Computed values

Within vdW-DF2, EtSH adsorbed on bare Re(0001) (coverage 0.95 per nm², reacted: split into C2H5S (on Re) and H (on Re), 1 S-H bond opened) (remark: the same calculation in r2SCAN+rVV10 missed its lab check; other products may be lower) is found to have a reactive adsorption energy from the gas (negative if exothermic) of -1.86 eV.
Within HSE06-D3//r2SCAN+rVV10, F₂ on fluorinated anatase-phase TiO₂(101) with terminal and bridging F densities of 5.2 and 5.2 nm⁻² (coverage 0.86 per nm², reacted: split into 2 × F (on Ti), 1 F-F bond opened) (remark: not checked against measurements; other products may be lower) is found to have a reactive adsorption energy from the gas (negative if exothermic) of 0.48 eV.